Simulation summary

GGA-PBEsol predicts that In2MoTi3 in Cmmm has a mean atomic volume of 17.3 Å³ per atom.

MACE-MPA-0 (machine-learned potential) predicts that B5Ga2N6P in R3m (ε_biax = +2% in the (0001) plane) has a mean atomic volume of 8.4 Å³ per atom.

GGA-PBEsol gives AgCu4NiSn2 in Pmm2 (uniaxially strained by -2% along [010]) a mean atomic volume of 14.2 Å³ per atom.

PET-OMat-S (machine-learned potential) predicts that TaNi in Pm-3m has a mean atomic volume of 14.5 Å³ per atom.